Simulation summary

formula	symmetry	functional	E$_{form}$ [eV per atom]
Hf$_6$Ga$_3$Ge$_7$Te$_2$	I$\bar{4}$m2, tetragonal	r2SCAN+rVV10	-0.6
CsLiGa$_2$Te$_2$Se$_2$	P2$_1$/m, monoclinic	r2SCAN+rVV10	-0.9
CF2	Pnma	r2SCAN+rVV10	-1.5
C$_2$SF$_6$	P$\bar{1}$, triclinic	r2SCAN+rVV10	-1.1
Lu$_4$Sc$_2$Hf$_4$C$_8$Bi	P2/m, monoclinic	r2SCAN meta-GGA	-0.8
Ru$_2$ZrAl	Fm$\bar{3}$m, cubic	r2SCAN meta-GGA	-0.7
AgNbO$_3$	R$\bar{3}$, rhombohedral	r2SCAN+rVV10	-2.1
SrBe2N2	I4/mcm	HSE06 hybrid DFT	-1.1
AcRhSi$_3$	I4mm, tetragonal	r2SCAN meta-GGA	-0.8
Cs$_4$CuInGe$_2$S$_8$	C2, monoclinic	HSEsol	-0.9
MgSiF$_6$	Fm$\bar{3}$m, cubic	r2SCAN meta-GGA	-3.6
NaPt8	C2/m	r2SCAN meta-GGA	-0.1
CsIn4As3Se2	P42/mmc	r2SCAN+rVV10	-0.7
BaTiP$_2$	R$\bar{3}$m, rhombohedral	r2SCAN meta-GGA	-1.1
Sc$_7$IrMo$_8$O$_{32}$	P1, triclinic	r2SCAN+U	-2.6
perovskite-type AgTiO$_2$F	-	r2SCAN meta-GGA	-2.4